Simulation summary

Crystal	Space group	Theory	ΔHf [eV per atom]	observed
CdSiN2	I-42d	r2SCAN+rVV10	-0.79	-
La2Th3Sn3B	P63/mcm	r²SCAN	-0.69	-
MgH2	P-31m	HSE	-0.19	MgH2 (rutile type, P42/mnm): formation enthalpy -0.257 eV/atom (298 K)
Ca9Sn3O2	P-3m1	r²SCAN	-1.44	-
LiSc4B4O2N	P-3m1	GGA-PBEsol	-1.79	-
PdCu6Zn	Fm-3m	r²SCAN	-0.08	-
TmGeO	R-3m	r²SCAN	-2.46	-
TiMoN2	P63/mmc	r²SCAN	-1.04	-
Sr18NiTi6Ge2O36	Fmmm	r²SCAN	-3.08	-
Al2CrN3	Cmc21	GGA-PBEsol	-0.93	-
RbAgSe2	P4/mbm	r2SCAN+rVV10	-0.57	-
W7N	Amm2	r²SCAN	-0.04	-
Pt2AgZn	P4/mmm	r²SCAN	-0.34	-
PbIn8O8	Fm-3m	GGA-PBEsol	-1.11	-
Zr4O5N2	Aea2	r²SCAN	-3.06	-
MgCrRhS4	Imma	r²SCAN	-1.06	-
RbInBr2	Pnma	r2SCAN+rVV10	-1.35	-
TiWSi4	P6422	r²SCAN	-0.42	-
wurtzite GaAs	-	r2SCAN+rVV10	-0.43	GaAs (F-43m): formation enthalpy -17 kcal/mol (298 K)
2H-MoS2	-	r2SCAN+rVV10	-0.99	formation enthalpy -276 kJ/mol, or -0.954 eV/atom
HfTi2SnO7	Cm	r²SCAN	-2.99	-
MgCu6Ga6	Immm	r²SCAN	-0.13	-
ZnGaGeN3	P21	r²SCAN	-0.41	-
Ba2BiHfO6	Fm-3m	r²SCAN	-2.75	-
GaAl4N5	P3m1	HSE	-1.32	-
wurtzite ZnO	P63mc	r²SCAN	-1.63	formation enthalpy -350.5 kJ/mol (hexagonal, 298 K)
SrMnBiH	P4/nmm	HSE	-0.62	-
Ba3Ga3N5	P-1	HSE	-0.53	-
Nd3AlSe6	Cmc21	HSEsol	-1.89	-
Rb8In27Sb19	R3	r2SCAN+rVV10	-0.31	-
AlTa3O6	P63/mcm	r²SCAN	-2.69	-
rock-salt ZrN	Fm-3m	r²SCAN	-1.94	formation enthalpy -365.3 kJ/mol (298.15 K)